Simulation summary

free-standing Hf₀.₅Zr₀.₅O₂ slab (parent phase: tetragonal P42/nmc, orientation: (101), cation layers: 5), 3.6 x 3.6 x 5.2 Å reference cell for hkl, interleaved Hf and Zr planes, uncovered surfaces
functional: r2SCAN+rVV10
remark: not checked against measurements; the k-mesh can miss a band edge
electron affinity (from the bulk band edge, mean of both faces): 2.82 eV

vacuum-separated HfO₂ (1̄11) slab containing 5 cation layers and constructed from the monoclinic structure (space group P21/c), pristine surfaces, ε_biaxial = +3%
functional: one-shot HSE06 on r2SCAN+rVV10 orbitals and geometries
remark: not checked against measurements; the k-mesh can miss a band edge
electron affinity (from the bulk band edge, mean of both faces): 1.99 eV

free-standing ZrO₂ slab (parent phase: tetragonal P42/nmc, orientation: (112), cation layers: 8), clean surfaces, biaxial strain ε = +1.5%, indices of the 3.6 × 3.6 × 5.2 Å bulk cell
functional: one-shot HSE06 on r2SCAN+rVV10 orbitals and geometries
remark: not checked against measurements; it may have no barrier to the lower form; only metastable; the k-mesh can miss a band edge
electron affinity (from the bulk band edge, mean of both faces): 2.06 eV